DFT results

At the MACE-MPA-0 (machine-learned potential) level, the (100) surface of tetragonal ZnCu₂Au in I-4m2 (film thickness 7.5 Å) shows a surface energy of 1.13 J/m2.
According to r2SCAN+D3(BJ), Cl incorporated on the Te sublattice (Cl_Te) (3-fold site) in a sheet of As₂Te₃ (4.76% Cl-doped) (remark: doubtful) has a work function of 4.31 eV.